{"compound": "Bi2OS2", "space_group": "P4/nmm", "system": "+1.5% biaxial strain parallel to (110)", "method": "MACE-MPA-0+D3(BJ) (machine-learned potential)", "ΔE vs. the undeformed cell [meV per atom]": 4.533, "mean in-plane stress σ∥ (positive = tensile) [GPa]": 2.161}
{"compound": "CsRbTe2", "space_group": "Pmc21", "system": "-1% biaxial strain in the (001) plane", "method": "PET-OMat-S+D3(BJ) (machine-learned potential)", "ΔE vs. the undeformed cell [meV per atom]": 0.732, "mean in-plane stress σ∥ (positive = tensile) [GPa]": -0.293}